{"formula": "In₃GaP₄", "sg": "P4̄3m", "xc": "r2SCAN + SOC", "valence split off energy [eV]": 0.096, "valence spin splitting [meV]": 0.00, "conduction spin splitting [meV]": 0.00}
{"formula": "MgAgP", "sg": "F4̄3m", "xc": "r2SCAN + SOC", "valence split off energy [eV]": 0.057, "valence spin splitting [meV]": 0.00, "conduction spin splitting [meV]": 0.00}
{"formula": "Cd₃ZnTe₄", "sg": "I4̄2m", "xc": "r2SCAN + SOC", "valence split off energy [eV]": 0.84, "valence spin splitting [meV]": 0.00, "conduction spin splitting [meV]": 0.00}
{"formula": "BeZnSi₂As₄", "sg": "I4̄", "xc": "r2SCAN + SOC", "valence split off energy [eV]": 0.29, "valence spin splitting [meV]": 0.00, "conduction spin splitting [meV]": 12}
{"formula": "Ca₃SbBr₃", "sg": "Pm3̄m", "xc": "r2SCAN + SOC", "valence split off energy [eV]": 0.52, "valence spin splitting [meV]": 0.00, "valence spin splitting coefficient α [eV Å]": 0.00, "conduction split off energy [eV]": 0.006, "conduction spin splitting [meV]": 0.00}
{"formula": "Sr₂AlVO₆", "sg": "Fm3̄m", "xc": "r2SCAN + SOC", "valence split off energy [eV]": 0.019, "valence spin splitting [meV]": 0.00, "valence spin splitting coefficient α [eV Å]": 0.00, "conduction spin splitting [meV]": 0.00, "conduction spin splitting coefficient α [eV Å]": 0.00}
{"formula": "LuCuSeS", "sg": "P3m1", "xc": "r2SCAN + SOC", "valence split off energy [eV]": 0.12, "valence spin splitting [meV]": 0.00, "valence spin splitting coefficient α [eV Å]": 0.09, "conduction spin splitting [meV]": 0.00, "conduction spin splitting coefficient α [eV Å]": 0.10}
{"formula": "RbLi₂VSe₄", "sg": "I4̄2m", "xc": "r2SCAN + SOC", "valence split off energy [eV]": 0.19, "valence spin splitting [meV]": 31, "valence spin splitting coefficient α [eV Å]": 0.34, "conduction spin splitting [meV]": 0.00}
{"formula": "Ca2CeZrAs4", "sg": "P2/m", "xc": "r2SCAN + SOC", "valence split off energy [eV]": 0.095, "valence spin splitting [meV]": 0.00, "valence spin splitting coefficient α [eV Å]": 0.00, "conduction spin splitting [meV]": 0.00, "conduction spin splitting coefficient α [eV Å]": 0.00}
{"formula": "rock-salt MgS", "sg": "Fm-3m", "xc": "r2SCAN + SOC", "valence split off energy [eV]": 0.091, "valence spin splitting [meV]": 0.00, "valence spin splitting coefficient α [eV Å]": 0.00, "conduction spin splitting [meV]": 0.00, "conduction spin splitting coefficient α [eV Å]": 0.00}
{"formula": "Ba₃TeSe₂", "sg": "P3̄m1", "xc": "r2SCAN + SOC", "valence split off energy [eV]": 0.62, "valence spin splitting [meV]": 0.00, "valence spin splitting coefficient α [eV Å]": 0.00, "conduction spin splitting [meV]": 0.00, "conduction spin splitting coefficient α [eV Å]": 0.00}
{"formula": "Cs₂Zn₃Se₄", "sg": "Ibam", "xc": "r2SCAN + SOC", "valence split off energy [eV]": 0.38, "valence spin splitting [meV]": 0.00, "valence spin splitting coefficient α [eV Å]": 0.00, "conduction spin splitting [meV]": 0.00, "conduction spin splitting coefficient α [eV Å]": 0.00}